DFT results

r2SCAN meta-GGA run on B at the Ir Σ3 (112)[1-10] symmetric tilt GB (fcc), most stable interstitial site, one solute atom per 0.72 nm² (remark: this method missed its lab check) finished: ΔE_seg from a bulk Ir interstitial site (negative = attractive) = -1.60 eV